First-principles data

formula & space group & case & theory & remark & E$_f$ [eV] \\
\hline
ZnAl & R-3m & neutral Zn-on-Al antisite, 50-atom cell, Zn-rich & PBE & - & 0.09 \\
rhombohedral indium(II) selenide & - & neutral Se-site vacancy (VSe) (site 2 of 2), Se-rich limit, 28-atom supercell & PBE+D3(BJ) & - & 2.25 \\
SnPtS2Se2 & P3m1 & neutral Sn-on-S antisite (next to 3 Sn), 24-atom cell, from the pure elements & PET-OMat-S (machine-learned potential) & doubtful: it includes the strain energy of another functional's geometry & 1.52 \\
Ti$_6$Hf$_2$CN$_7$ & I4/mmm, tetragonal & neutral N-site vacancy (VN) (site 2 of 3), 32-site supercell, all Δμ = 0 relative to the elemental phases & MACE-MPA-0 (machine-learned potential) & - & 2.85 \\
KRbAu2 & Fm-3m & neutral Rb-on-K antisite, 32-atom cell, from the pure elements & PBE+D3 & doubtful: it includes the strain energy of another functional's geometry & -0.08 \\
L12 Ni3Fe & Pm-3m & neutral Ni vacancy, 32-atom cell, Fe-rich & PET-OMat-S (machine-learned potential) & - & 1.65 \\
t-tellurium & - & neutral F in an interstitial position (F$_{\mathrm{i}}$), 27-site supercell, all Δμ = 0 relative to the elemental phases & PBE+D3(BJ) & doubtful & -1.56 \\
titanium orthosilicate (TiSiO$_4$) & Cmmm, orthorhombic & neutral Ti-on-Si antisite (TiSi), 24-site supercell, all Δμ = 0 relative to the elemental phases & PBEsol & - & -0.83 \\
CaF2 & Fm-3m & neutral O interstitial, 48-atom cell, F-rich & SevenNet-0 (machine-learned potential) & doubtful & 2.94 \\
Mo$_4$S$_3$Te$_5$ & P3m1, trigonal & neutral H in an interstitial position (H$_{\mathrm{i}}$), 36-site supercell, all Δμ = 0 relative to the elemental phases & PBE & doubtful: it includes the strain energy of another functional's geometry & 0.42 \\
AlWNbC & P$\bar{6}$m2, hexagonal & neutral Nb-on-W antisite (NbW), 32-site supercell, all Δμ = 0 relative to the elemental phases & PBE & - & -1.22 \\
titanium monosilicide (TiSi) & Cmmm, orthorhombic & neutral Si-on-Ti antisite (SiTi), Ti-rich limit, 32-atom supercell & MACE-MPA-0 (machine-learned potential) & - & 2.45 \\
Ti3CoNi4Si4 & Pm & neutral Ni vacancy (site 3 of 4), 24-atom cell, from the pure elements & r2SCAN & doubtful: it includes the strain energy of another functional's geometry & 1.72 \\
Mo$_6$Ti & P$\bar{1}$, triclinic & neutral Mo-site vacancy (VMo) (next to 8 Mo), Ti-rich limit, 28-atom supercell & r2SCAN & - & 3.51 \\
ZnMgO$_2$ & P3m1, trigonal & neutral Li in an interstitial position (Li$_{\mathrm{i}}$), +1.5% biaxial (0001) strain, 36-atom supercell, elemental reference states & SevenNet-l3i5 (machine-learned potential) & - & 0.08 \\
Zn4TeSe3 & R3m & neutral Se vacancy (site 2 of 3), 32-atom cell, from the pure elements & PBEsol & - & 3.56 \\
BiMgK & P4/nmm, tetragonal & neutral O in an interstitial position (O$_{\mathrm{i}}$), 24-site supercell, all Δμ = 0 relative to the elemental phases & r2SCAN & - & -2.64 \\
Nb$_5$Te$_4$ & I4/m, tetragonal & neutral Te-site vacancy (VTe), Te-rich limit, 27-atom supercell & PBEsol & - & 3.20 \\
Sn$_4$S$_5$Se$_3$ & P3m1, trigonal & neutral S-site vacancy (VS) (site 1 of 5), 36-site supercell, all Δμ = 0 relative to the elemental phases & PBE+D3(BJ) & - & 1.57 \\
dicalcium germanate (Ca$_2$GeO$_4$) & P2$_1$/c, monoclinic & neutral O-site vacancy (VO) (site 4 of 4), 28-site supercell, all Δμ = 0 relative to the elemental phases & PBEsol & - & 3.65 \\
LiRh & P-6m2 & neutral Rh vacancy, 36-atom cell, Li-rich & PBEsol & - & 1.66 \\
Ti$_3$ZrN$_4$ & Pm$\bar{3}$m, cubic & neutral Zr-on-Ti antisite (ZrTi), 32-site supercell, all Δμ = 0 relative to the elemental phases & PBEsol & - & 0.10 \\
Na2AgBi3S6 & P-1 & neutral Bi vacancy (site 1 of 2), 24-atom cell, from the pure elements & PET-OMat-S (machine-learned potential) & - & 2.75 \\
YInAlN3 & P3m1 & neutral Al interstitial, 24-atom cell, from the pure elements & PET-OMat-S (machine-learned potential) & - & 4.42 \\